Relaxed structures from a DFT study of these cases:
- the reaction Hf(C2H5)3* + F* + C2H6(g) → Hf(C2H5)4* + HF(g) at a top Hf atom (originally bonded to 6 F) on amorphous HfOF2
- the reaction Hf(C2H5)4* → Hf vacancy + Hf(C2H5)4(g) at a top Hf atom (originally bonded to 6 F) on amorphous HfOF2
- the reaction Hf* + 4 F* → Hf vacancy + HfF4(g) at a top Hf atom (originally bonded to 6 F) on amorphous HfOF2
- the reaction Hf* + 4 F* + 4 C2H6(g) → Hf vacancy + Hf(C2H5)4(g) + 4 HF(g) at a top Hf atom (originally bonded to 6 F) on amorphous HfOF2
- the reaction Hf(C2H5)3* + F* + Zn(C2H5)2(g) → Hf(C2H5)4* + ZnF(C2H5)(g) at a top Hf atom (originally bonded to 6 F) on amorphous HfOF2
- the reaction Hf* + 4 F* + 4 Zn(C2H5)2(g) → Hf vacancy + Hf(C2H5)4(g) + 4 ZnF(C2H5)(g) at a top Hf atom (originally bonded to 6 F) on amorphous HfOF2
- a top Hf atom (originally bonded to 6 F) carrying 3 C2H5 (the surface has 3 F fewer) on amorphous HfOF2
- a top Hf atom (originally bonded to 6 F) carrying 4 C2H5 (the surface has 4 F fewer) on amorphous HfOF2

They can include metastable forms and reference structures, such as a clean host or a free molecule. Learned potentials proposed many of the starting structures, and made any amorphous part.

A slab (C8F48H20Hf26O26), relaxed in r2SCAN+rVV10 with the first 36 atoms held:
128
Lattice="11.8 0 0 0 11.8 0 0 0 32.5" pbc="T T F"
F 8.302 3.018 6
F 3.425 2.494 6.614
F 1.346 1.052 7.099
F 0.21 4.776 7.08
F 6.943 0.965 7.198
F 10.165 1.207 7.404
F 5.303 10.45 7.397
O 11.278 10.572 7.471
O 2.032 9.123 7.688
Hf 8.49 2.426 7.787
F 11.496 7.227 7.981
Hf 2.991 1.745 8.289
F 5.58 5.36 8.307
F 3.144 11.524 8.331
F 10.253 3.521 8.374
Hf 11.736 0.439 8.486
Hf 0.27 9.194 8.462
Hf 3.799 9.376 8.499
O 4.122 7.472 8.623
O 7.626 3.801 8.783
Hf 11.379 5.32 8.775
F 4.939 1.356 8.904
F 7.758 10.149 8.856
Hf 6.371 11.631 8.862
F 3.465 3.66 9.016
F 1.748 5.72 8.99
F 9.46 5.774 9.131
O 8.056 1.02 9.328
O 1.35 1.747 9.431
Hf 3.831 5.732 9.371
F 10.28 8.85 9.618
Hf 7.201 5.455 9.745
O 7.505 7.398 9.68
O 0.691 10.729 9.743
O 5.174 10.18 9.813
O 10.751 1.074 10.111
F 0.12 4.18 10.307
F 2.77 9.298 10.315
F 11.457 6.605 10.534
Hf 8.432 8.893 10.451
O 5.389 5.459 10.725
F 6.271 0.167 10.896
F 9.182 10.884 10.984
Hf 8.952 1.11 11.112
Hf 0.352 2.317 11.16
F 3.134 6.306 11.197
F 3.436 11.619 11.192
F 9.83 2.896 11.376
F 7.255 2.465 11.458
F 8.004 5.099 11.562
O 2.185 3.032 11.695
F 4.836 8.14 11.7
O 7.048 9.565 11.762
Hf 1.554 10.491 11.752
O 0.478 8.845 11.925
Hf 5.063 10.332 11.856
O 0.834 0.587 12.075
F 4.739 2.458 12.124
O 9.195 8.102 12.146
Hf 11.159 7.291 12.435
Hf 4.872 6.211 12.567
F 7.807 0.59 12.827
F 10.184 0.697 12.923
O 3.259 9.962 12.904
O 11.719 2.869 13.088
F 6.121 4.322 13.142
O 10.065 5.531 13.127
O 6.724 6.775 13.143
F 5.357 0.209 13.17
Hf 6.419 2.044 13.272
Hf 3.104 3.029 13.319
O 0.727 6.032 13.338
O 3.555 4.948 13.464
Hf 7.517 8.623 13.489
F 8.101 3.142 13.763
Hf 8.092 5.297 13.806
O 5.688 9.412 13.893
O 0.854 10.779 13.921
Hf 0.088 0.927 14.001
O 3.989 7.231 14.157
F 2.111 1.481 14.297
Hf 11.369 4.473 14.274
F 10.984 8.263 14.252
F 4.845 2.418 14.537
Hf 3.787 9.158 14.611
F 8.562 9.983 14.576
F 1.717 3.976 14.677
Hf 2.282 6.205 14.74
F 8.57 7.193 14.666
H 8.289 1.278 14.963
H 6.81 0.203 15.096
O 1.862 8.269 15.13
F 9.624 4.482 15.282
F 10.757 11.504 15.331
F 11.437 2.363 15.417
F 7.105 5.096 15.432
Hf 0.321 9.579 15.416
C 7.559 0.809 15.627
F 0.352 5.683 15.772
H 6.626 8.272 16.213
F 3.991 10.17 16.22
H 6.328 2.517 16.355
F 2.981 5.71 16.435
H 9.361 8.546 16.554
Hf 8.887 10.935 16.565
C 7.008 1.739 16.713
H 10.925 8.006 16.677
C 10.347 8.936 16.866
F 1.123 10.476 16.888
H 7.821 2.259 17.219
H 6.343 10.59 17.225
C 6.77 8.484 17.282
H 9.901 1.486 17.434
H 6.453 1.177 17.469
C 7.18 9.938 17.527
H 7.521 7.77 17.628
H 5.825 8.224 17.769
C 9.821 0.532 17.977
H 10.866 0.193 18.072
C 10.365 9.146 18.387
H 7.278 10.112 18.611
H 11.351 9.462 18.729
H 9.673 9.926 18.729
H 10.071 8.241 18.924
H 8.187 1.103 19.319
C 9.225 0.768 19.37
H 9.779 1.525 19.933
H 9.234 11.657 19.976

A slab (C8F48H20Hf26O26), relaxed in r2SCAN+rVV10 with the first 36 atoms held:
128
Lattice="11.8 0 0 0 11.8 0 0 0 32.5" pbc="T T F"
F 8.302 3.018 6
F 3.425 2.494 6.614
F 1.346 1.052 7.099
F 0.21 4.776 7.08
F 6.943 0.965 7.198
F 10.165 1.207 7.404
F 5.303 10.45 7.397
O 11.278 10.572 7.471
O 2.032 9.123 7.688
Hf 8.49 2.426 7.787
F 11.496 7.227 7.981
Hf 2.991 1.745 8.289
F 5.58 5.36 8.307
F 3.144 11.524 8.331
F 10.253 3.521 8.374
Hf 11.736 0.439 8.486
Hf 0.27 9.194 8.462
Hf 3.799 9.376 8.499
O 4.122 7.472 8.623
O 7.626 3.801 8.783
Hf 11.379 5.32 8.775
F 4.939 1.356 8.904
F 7.758 10.149 8.856
Hf 6.371 11.631 8.862
F 3.465 3.66 9.016
F 1.748 5.72 8.99
F 9.46 5.774 9.131
O 8.056 1.02 9.328
O 1.35 1.747 9.431
Hf 3.831 5.732 9.371
F 10.28 8.85 9.618
Hf 7.201 5.455 9.745
O 7.505 7.398 9.68
O 0.691 10.729 9.743
O 5.174 10.18 9.813
O 10.751 1.074 10.111
F 0.124 4.188 10.311
F 2.756 9.285 10.309
Hf 8.43 8.899 10.445
F 11.461 6.623 10.543
O 5.39 5.462 10.723
F 6.256 0.174 10.889
F 9.185 10.882 10.971
Hf 8.941 1.115 11.126
Hf 0.342 2.319 11.162
F 3.14 6.307 11.198
F 3.415 11.612 11.169
F 9.864 2.896 11.376
F 7.319 2.44 11.528
F 8.003 5.107 11.561
O 2.173 3.021 11.7
F 4.846 8.139 11.713
Hf 1.563 10.505 11.731
O 7.043 9.566 11.757
Hf 5.066 10.336 11.845
O 0.463 8.879 11.984
O 0.822 0.579 12.085
O 9.2 8.122 12.149
F 4.738 2.446 12.173
Hf 11.15 7.3 12.438
Hf 4.884 6.196 12.572
F 7.814 0.503 12.807
F 10.186 0.711 12.934
O 3.262 9.948 12.882
O 11.718 2.874 13.104
O 10.054 5.553 13.138
O 6.734 6.798 13.14
F 5.317 0.173 13.16
F 6.109 4.398 13.173
Hf 3.123 3.025 13.314
O 0.718 6.049 13.339
Hf 6.451 1.967 13.387
O 3.538 4.956 13.46
Hf 7.516 8.627 13.479
F 8.1 3.173 13.803
Hf 8.076 5.299 13.819
O 5.701 9.414 13.925
Hf 0.089 0.944 14.011
O 0.925 10.813 13.986
O 3.992 7.229 14.162
F 2.109 1.5 14.303
Hf 11.368 4.49 14.273
F 10.949 8.255 14.299
F 4.819 2.446 14.574
Hf 3.792 9.161 14.59
F 8.561 10.025 14.57
F 1.711 3.995 14.687
Hf 2.289 6.194 14.732
F 8.56 7.226 14.682
O 1.852 8.276 15.107
H 6.888 11.701 15.147
H 8.313 1.04 15.18
C 7.225 0.927 15.347
F 9.64 4.502 15.302
F 10.724 11.474 15.293
F 11.443 2.345 15.441
Hf 0.33 9.567 15.369
F 7.12 5.149 15.47
F 0.347 5.707 15.772
F 3.883 10.199 16.198
H 6.652 8.097 16.297
F 2.971 5.749 16.451
Hf 8.906 10.802 16.548
H 9.288 8.423 16.613
H 5.634 1.462 16.698
C 6.723 1.496 16.667
H 7.029 2.538 16.784
H 10.927 8.143 16.81
C 10.201 8.965 16.924
F 0.96 10.355 16.984
H 6.238 10.528 16.974
H 9.654 1.536 17.225
C 6.703 8.462 17.331
C 7.066 9.949 17.408
H 7.07 0.965 17.561
H 10.774 0.359 17.826
C 9.699 0.613 17.82
H 7.435 7.821 17.83
H 5.73 8.248 17.783
C 10.136 9.293 18.422
H 7.074 10.265 18.466
H 9.43 10.105 18.683
H 11.103 9.641 18.781
H 9.792 8.444 19.015
C 9.248 0.906 19.255
H 8.199 1.206 19.302
H 9.831 1.714 19.704
H 9.36 0.037 19.911

A slab (C8F48H20Hf26O26), relaxed in r2SCAN+rVV10 with the first 36 atoms held:
128
Lattice="11.8 0 0 0 11.8 0 0 0 32.5" pbc="T T F"
F 8.302 3.018 6
F 3.425 2.494 6.614
F 1.346 1.052 7.099
F 0.21 4.776 7.08
F 6.943 0.965 7.198
F 10.165 1.207 7.404
F 5.303 10.45 7.397
O 11.278 10.572 7.471
O 2.032 9.123 7.688
Hf 8.49 2.426 7.787
F 11.496 7.227 7.981
Hf 2.991 1.745 8.289
F 5.58 5.36 8.307
F 3.144 11.524 8.331
F 10.253 3.521 8.374
Hf 11.736 0.439 8.486
Hf 0.27 9.194 8.462
Hf 3.799 9.376 8.499
O 4.122 7.472 8.623
O 7.626 3.801 8.783
Hf 11.379 5.32 8.775
F 4.939 1.356 8.904
F 7.758 10.149 8.856
Hf 6.371 11.631 8.862
F 3.465 3.66 9.016
F 1.748 5.72 8.99
F 9.46 5.774 9.131
O 8.056 1.02 9.328
O 1.35 1.747 9.431
Hf 3.831 5.732 9.371
F 10.28 8.85 9.618
Hf 7.201 5.455 9.745
O 7.505 7.398 9.68
O 0.691 10.729 9.743
O 5.174 10.18 9.813
O 10.751 1.074 10.111
F 0.118 4.179 10.306
F 2.771 9.298 10.315
Hf 8.432 8.893 10.45
F 11.458 6.605 10.534
O 5.39 5.459 10.726
F 6.283 0.161 10.9
F 9.179 10.885 10.986
Hf 8.949 1.11 11.115
Hf 0.35 2.317 11.161
F 3.133 6.304 11.197
F 3.433 11.616 11.186
F 9.829 2.895 11.377
F 7.255 2.464 11.458
F 8.006 5.097 11.561
O 2.18 3.041 11.697
F 4.833 8.139 11.699
Hf 1.551 10.493 11.748
O 7.048 9.559 11.761
O 0.479 8.845 11.918
Hf 5.062 10.33 11.856
O 0.838 0.589 12.076
F 4.732 2.463 12.123
O 9.195 8.099 12.143
Hf 11.161 7.295 12.435
Hf 4.871 6.211 12.567
F 7.816 0.604 12.843
F 10.188 0.692 12.92
O 3.253 9.966 12.908
O 11.716 2.868 13.088
F 6.127 4.316 13.138
O 10.072 5.525 13.117
O 6.723 6.768 13.148
F 5.341 0.216 13.157
Hf 6.409 2.046 13.272
Hf 3.101 3.032 13.32
O 0.734 6.039 13.339
O 3.559 4.952 13.468
Hf 7.519 8.614 13.487
F 8.097 3.123 13.783
Hf 8.099 5.288 13.802
O 5.688 9.422 13.879
O 0.827 10.778 13.921
Hf 0.083 0.925 14.004
O 3.991 7.239 14.155
F 10.993 8.27 14.249
F 2.114 1.477 14.29
Hf 11.38 4.478 14.267
F 4.848 2.434 14.542
F 8.59 7.177 14.648
Hf 3.792 9.165 14.612
F 8.586 9.964 14.557
F 1.722 3.98 14.677
Hf 2.286 6.212 14.745
H 6.898 0.071 14.868
O 1.87 8.277 15.144
H 8.117 1.407 15.228
F 9.635 4.477 15.274
F 11.482 2.367 15.42
F 7.116 5.087 15.432
Hf 0.326 9.583 15.428
F 10.727 11.527 15.358
C 7.391 0.688 15.623
F 0.358 5.688 15.772
H 6.558 8.247 16.013
F 4.019 10.182 16.217
F 2.99 5.714 16.437
H 5.482 0.757 16.65
H 9.378 8.567 16.6
Hf 8.841 10.93 16.551
C 6.474 1.201 16.742
H 6.36 2.287 16.733
H 10.931 8.001 16.652
C 10.378 8.939 16.883
F 1.142 10.53 16.862
H 9.878 2.41 17.029
C 6.801 8.332 17.083
H 7.578 7.589 17.273
H 6.354 10.42 17.296
C 7.216 9.754 17.465
H 5.902 7.999 17.611
H 6.838 0.942 17.742
C 9.503 2.048 17.985
C 9.576 0.52 18.084
H 8.479 2.407 18.088
H 10.637 0.217 18.16
C 10.458 9.113 18.408
H 7.375 9.796 18.554
H 11.459 9.413 18.718
H 10.095 2.535 18.765
H 9.784 9.886 18.791
H 10.185 8.194 18.933
H 9.134 0.197 19.042

A slab (C8F48H20Hf26O26), relaxed in r2SCAN+rVV10 with the first 36 atoms held:
128
Lattice="11.8 0 0 0 11.8 0 0 0 32.5" pbc="T T F"
F 8.302 3.018 6
F 3.425 2.494 6.614
F 1.346 1.052 7.099
F 0.21 4.776 7.08
F 6.943 0.965 7.198
F 10.165 1.207 7.404
F 5.303 10.45 7.397
O 11.278 10.572 7.471
O 2.032 9.123 7.688
Hf 8.49 2.426 7.787
F 11.496 7.227 7.981
Hf 2.991 1.745 8.289
F 5.58 5.36 8.307
F 3.144 11.524 8.331
F 10.253 3.521 8.374
Hf 11.736 0.439 8.486
Hf 0.27 9.194 8.462
Hf 3.799 9.376 8.499
O 4.122 7.472 8.623
O 7.626 3.801 8.783
Hf 11.379 5.32 8.775
F 4.939 1.356 8.904
F 7.758 10.149 8.856
Hf 6.371 11.631 8.862
F 3.465 3.66 9.016
F 1.748 5.72 8.99
F 9.46 5.774 9.131
O 8.056 1.02 9.328
O 1.35 1.747 9.431
Hf 3.831 5.732 9.371
F 10.28 8.85 9.618
Hf 7.201 5.455 9.745
O 7.505 7.398 9.68
O 0.691 10.729 9.743
O 5.174 10.18 9.813
O 10.751 1.074 10.111
F 0.114 4.188 10.314
F 2.758 9.285 10.309
Hf 8.43 8.899 10.442
F 11.464 6.626 10.541
O 5.391 5.462 10.723
F 6.272 0.165 10.892
F 9.18 10.883 10.975
Hf 8.934 1.113 11.132
Hf 0.338 2.316 11.162
F 3.143 6.312 11.197
F 3.417 11.611 11.166
F 9.861 2.891 11.384
F 7.319 2.436 11.531
F 8.005 5.106 11.561
O 2.166 3.03 11.688
F 4.849 8.14 11.715
Hf 1.567 10.507 11.727
O 7.045 9.563 11.756
Hf 5.069 10.336 11.845
O 0.468 8.882 11.979
O 0.826 0.577 12.086
O 9.205 8.126 12.147
F 4.734 2.451 12.167
Hf 11.154 7.307 12.435
Hf 4.889 6.197 12.571
F 7.821 0.517 12.832
F 10.192 0.699 12.936
O 3.264 9.947 12.884
O 11.716 2.871 13.108
O 10.062 5.554 13.128
O 6.741 6.8 13.141
F 5.307 0.178 13.152
F 6.109 4.407 13.176
Hf 3.117 3.029 13.303
O 0.726 6.058 13.338
Hf 6.438 1.969 13.4
O 3.537 4.961 13.452
Hf 7.521 8.625 13.476
F 8.093 3.173 13.811
Hf 8.085 5.296 13.814
O 5.709 9.421 13.922
Hf 0.091 0.936 14.015
O 0.922 10.811 13.995
O 4.004 7.229 14.166
F 2.115 1.496 14.286
Hf 11.381 4.499 14.261
F 10.963 8.269 14.295
F 4.798 2.47 14.566
Hf 3.806 9.164 14.589
F 8.571 10.031 14.569
F 1.717 3.999 14.683
Hf 2.3 6.194 14.733
F 8.584 7.225 14.666
O 1.869 8.274 15.118
H 6.943 11.678 15.085
F 9.656 4.498 15.292
F 10.714 11.473 15.325
C 7.122 0.922 15.373
H 8.205 1.152 15.382
Hf 0.353 9.56 15.382
F 11.503 2.329 15.451
F 7.136 5.165 15.47
F 0.356 5.709 15.77
H 6.645 7.963 16.153
F 3.87 10.212 16.192
F 2.982 5.744 16.45
H 5.345 0.991 16.59
H 9.359 8.336 16.59
Hf 8.934 10.707 16.551
C 6.387 1.31 16.652
H 9.628 2.349 16.785
H 6.391 2.392 16.796
H 11.007 8.096 16.806
H 6.27 10.392 16.834
C 10.254 8.891 16.93
F 0.958 10.364 17
C 6.697 8.315 17.191
C 7.07 9.797 17.298
H 6.798 0.866 17.565
H 5.72 8.101 17.636
H 7.421 7.657 17.679
C 9.431 2.014 17.802
C 9.508 0.493 17.947
H 10.574 0.184 17.995
H 8.442 2.376 18.077
H 10.154 2.52 18.448
C 10.153 9.158 18.441
H 7.022 10.099 18.358
H 9.362 9.875 18.722
H 11.083 9.574 18.825
H 9.107 0.21 18.934
H 9.889 8.253 18.992

A slab (C8F48H20Hf26O26), relaxed in r2SCAN+rVV10 with the first 36 atoms held:
128
Lattice="11.8 0 0 0 11.8 0 0 0 32.5" pbc="T T F"
F 8.302 3.018 6
F 3.425 2.494 6.614
F 1.346 1.052 7.099
F 0.21 4.776 7.08
F 6.943 0.965 7.198
F 10.165 1.207 7.404
F 5.303 10.45 7.397
O 11.278 10.572 7.471
O 2.032 9.123 7.688
Hf 8.49 2.426 7.787
F 11.496 7.227 7.981
Hf 2.991 1.745 8.289
F 5.58 5.36 8.307
F 3.144 11.524 8.331
F 10.253 3.521 8.374
Hf 11.736 0.439 8.486
Hf 0.27 9.194 8.462
Hf 3.799 9.376 8.499
O 4.122 7.472 8.623
O 7.626 3.801 8.783
Hf 11.379 5.32 8.775
F 4.939 1.356 8.904
F 7.758 10.149 8.856
Hf 6.371 11.631 8.862
F 3.465 3.66 9.016
F 1.748 5.72 8.99
F 9.46 5.774 9.131
O 8.056 1.02 9.328
O 1.35 1.747 9.431
Hf 3.831 5.732 9.371
F 10.28 8.85 9.618
Hf 7.201 5.455 9.745
O 7.505 7.398 9.68
O 0.691 10.729 9.743
O 5.174 10.18 9.813
O 10.751 1.074 10.111
F 0.089 4.174 10.301
F 2.8 9.277 10.316
F 11.415 6.567 10.547
Hf 8.429 8.892 10.478
O 5.398 5.465 10.719
F 6.262 0.179 10.893
F 9.194 10.88 10.999
Hf 8.959 1.105 11.119
Hf 0.368 2.318 11.15
F 3.171 6.361 11.189
F 3.417 11.592 11.176
F 7.297 2.481 11.46
F 9.86 2.867 11.452
O 2.208 3.096 11.574
F 8.003 5.136 11.572
Hf 1.532 10.455 11.742
F 4.91 8.177 11.764
O 0.515 8.741 11.836
O 7.055 9.589 11.822
Hf 5.037 10.338 11.833
O 0.899 0.61 12.044
F 4.737 2.475 12.047
O 9.218 8.128 12.185
Hf 11.197 7.245 12.45
Hf 4.917 6.205 12.566
F 7.805 0.585 12.817
O 3.282 9.927 12.918
F 10.204 0.68 13.009
F 5.251 0.225 13.111
O 0.033 2.859 13.084
F 6.143 4.352 13.108
O 10.07 5.483 13.133
Hf 6.379 2.044 13.242
Hf 3.07 3.028 13.225
O 6.722 6.8 13.241
O 0.739 5.958 13.325
O 3.577 4.935 13.41
Hf 7.58 8.639 13.54
O 0.654 10.677 13.679
Hf 8.097 5.273 13.836
F 8.026 3.087 13.87
Hf 0.154 0.897 13.992
O 4.002 7.238 14.108
O 5.749 9.609 14.101
H 9.408 10.133 14.136
F 2.172 1.429 14.243
Hf 11.366 4.417 14.296
F 11.146 8.245 14.304
F 4.797 2.544 14.447
F 1.782 3.921 14.686
Hf 2.318 6.107 14.702
F 8.643 7.152 14.658
Hf 3.714 9.107 14.667
F 6.735 0.897 15.003
O 1.881 8.111 15.041
C 8.694 10.026 14.987
H 8.484 11.094 15.162
F 9.595 4.49 15.291
F 11.371 2.43 15.362
Hf 0.519 9.567 15.384
F 7.082 5.122 15.457
H 3.873 0.689 15.648
F 2.409 10.44 15.623
F 0.407 5.595 15.767
F 11.654 11.625 15.759
Hf 6.085 10.927 15.892
H 9.842 8.468 16.02
H 5.798 7.279 16.073
C 9.439 9.462 16.2
F 3.086 5.726 16.409
H 6.946 8.561 16.427
C 4.439 0.439 16.553
H 10.208 10.14 16.586
C 5.988 8.115 16.749
H 5.683 2.256 16.776
C 4.835 9.13 16.77
H 3.891 8.612 17.021
H 8.786 9.334 17.06
H 9.179 0.179 17.21
H 3.723 11.705 17.182
C 4.86 1.736 17.266
H 4.029 2.446 17.32
F 0.474 9.371 17.29
H 7.91 1.381 17.373
H 4.92 9.798 17.64
H 6.193 7.699 17.738
C 8.29 0.443 17.785
C 7.227 11.137 17.752
H 5.173 1.53 18.292
H 7.575 10.239 18.269
H 6.356 11.48 18.341
H 8.621 0.653 18.805

A slab (C8F48H20Hf26O26), relaxed in r2SCAN+rVV10 with the first 36 atoms held:
128
Lattice="11.8 0 0 0 11.8 0 0 0 32.5" pbc="T T F"
F 8.302 3.018 6
F 3.425 2.494 6.614
F 1.346 1.052 7.099
F 0.21 4.776 7.08
F 6.943 0.965 7.198
F 10.165 1.207 7.404
F 5.303 10.45 7.397
O 11.278 10.572 7.471
O 2.032 9.123 7.688
Hf 8.49 2.426 7.787
F 11.496 7.227 7.981
Hf 2.991 1.745 8.289
F 5.58 5.36 8.307
F 3.144 11.524 8.331
F 10.253 3.521 8.374
Hf 11.736 0.439 8.486
Hf 0.27 9.194 8.462
Hf 3.799 9.376 8.499
O 4.122 7.472 8.623
O 7.626 3.801 8.783
Hf 11.379 5.32 8.775
F 4.939 1.356 8.904
F 7.758 10.149 8.856
Hf 6.371 11.631 8.862
F 3.465 3.66 9.016
F 1.748 5.72 8.99
F 9.46 5.774 9.131
O 8.056 1.02 9.328
O 1.35 1.747 9.431
Hf 3.831 5.732 9.371
F 10.28 8.85 9.618
Hf 7.201 5.455 9.745
O 7.505 7.398 9.68
O 0.691 10.729 9.743
O 5.174 10.18 9.813
O 10.751 1.074 10.111
F 0.115 4.177 10.292
F 2.807 9.28 10.324
Hf 8.423 8.903 10.471
F 11.4 6.564 10.564
O 5.396 5.464 10.719
F 6.243 0.175 10.883
F 9.174 10.881 10.984
Hf 8.958 1.124 11.118
Hf 0.368 2.322 11.153
F 3.164 6.34 11.197
F 3.412 11.583 11.19
F 7.333 2.478 11.441
F 9.897 2.88 11.437
O 2.203 3.096 11.596
F 8.01 5.141 11.569
Hf 1.536 10.46 11.741
F 4.889 8.172 11.774
O 0.536 8.733 11.843
O 7.034 9.556 11.834
Hf 5.03 10.335 11.833
O 0.907 0.615 12.053
F 4.702 2.414 12.089
O 9.213 8.136 12.187
Hf 11.2 7.259 12.467
Hf 4.896 6.184 12.565
F 7.811 0.557 12.763
F 10.199 0.688 13.018
O 3.288 9.93 12.961
F 5.317 0.167 13.134
O 0.034 2.86 13.096
F 6.136 4.341 13.114
O 10.081 5.487 13.132
Hf 3.075 3 13.246
O 6.721 6.786 13.212
Hf 6.411 2.04 13.279
O 3.579 4.915 13.435
O 0.735 5.981 13.353
Hf 7.592 8.58 13.522
O 0.618 10.673 13.658
F 8.12 3.13 13.759
Hf 8.114 5.255 13.812
Hf 0.145 0.906 13.995
O 3.957 7.237 14.083
O 5.758 9.498 14.209
F 2.167 1.408 14.279
Hf 11.366 4.417 14.305
F 11.072 8.318 14.299
F 4.777 2.508 14.49
F 1.774 3.916 14.701
Hf 2.312 6.091 14.727
F 8.647 7.147 14.661
Hf 3.724 9.087 14.707
H 7.613 0.189 14.913
F 8.232 9.861 14.924
O 1.874 8.097 15.116
C 6.923 0.965 15.257
F 9.601 4.5 15.298
Hf 0.517 9.58 15.345
H 5.877 0.649 15.393
F 11.345 2.431 15.368
F 7.096 5.074 15.432
F 2.416 10.411 15.723
F 0.414 5.575 15.791
F 11.692 11.629 15.762
H 5.679 6.894 15.933
H 8.463 2.162 16.17
Hf 6.251 10.433 16.167
H 6.942 8.047 16.32
H 4.071 0.421 16.391
C 7.458 1.81 16.41
F 3.113 5.729 16.427
H 6.837 2.695 16.564
C 5.967 7.651 16.658
C 4.887 8.725 16.829
H 3.916 8.242 17.028
F 11.365 9.267 16.967
C 4.724 11.761 17.15
H 7.524 1.288 17.37
H 8.483 10.975 17.422
H 5.35 0.803 17.486
H 6.204 7.147 17.597
H 8.356 9.258 17.621
C 7.776 10.181 17.721
H 5.034 9.272 17.776
H 3.138 10.551 18.059
C 3.855 11.325 18.335
H 3.279 0.363 18.736
C 7.339 10.395 19.173
H 4.456 10.934 19.159
H 6.814 11.342 19.313
H 6.67 9.601 19.516
H 8.197 10.401 19.852
